Na2InNpCl8 in P-1 was studied in r²SCAN+rVV10, where its average volume per atom equals 26.5 Å³/atom.
Within r²SCAN+U+rVV10, MnI₂·2H₂O in C2/m, no. 12 is found to have an average volume per atom of 17.4 Å³/atom.